Calculated properties

DFT-r2SCAN gives Co at the coincidence boundary between Mo (110) and Ru (0001) (area per solute 1.05 nm², surface cell ratio 15:16, relative rotation 24.7°, residual Ru strain 3% / 0.9%) (remark: not checked against measurements; an idealized interface, with no sites tried inside the Ru) an E_seg,min (from a bulk Mo substitutional site, negative if bound) of -0.38 eV.
DFT-r2SCAN gives Ge segregated to the coincidence interface between Mo(001) and TiN(001) (solute substitution for Mo at a distance of 3.1 Å from the interface plane, one solute per 0.79 nm², 8:9 surface-cell coincidence, 45° rotation, strain on TiN -0.7% and -0.7%) (remark: not checked against measurements; an idealized interface, with no sites tried inside the TiN) a segregation energy ΔE_seg from a bulk Mo substitutional site (negative if bound) of -0.22 eV.
DFT-r2SCAN predicts that Cr located at the Σ5 (001) twist grain boundary of bcc Mo (solute swapped for a Mo atom 0.4 Å from the plane of the boundary, one per 0.99 nm² of boundary area) (remark: this method missed its lab check) has a segregation energy ΔE_seg from a bulk Mo substitutional site (negative if bound) of -0.43 eV.